DFT results

MgRhGa (space group P31m), neutral Rh vacancy (next to 6 Ga and 3 Mg), 27-atom cell, from the pure elements by OFR2 (remark: doubtful: it includes the strain energy of another functional's geometry) → formation energy E_f 1.49 eV
AlInGa2PSb3 (space group Pm) by r2SCAN → ΔEf -0.24 eV/atom
Rb2NbCl6 (space group Fm-3m), (111)-oriented surface, 17.2 Å film by r²SCAN+SOC → near-Fermi-level density of states (DOS, window half-width ≈ 0.2 eV) 1.161 states/eV per atom
SiSn (space group Pmna), (100) surface, 4.2 Å film, hydrogen-capped by LDA → ionization potential (IP) 5.05 eV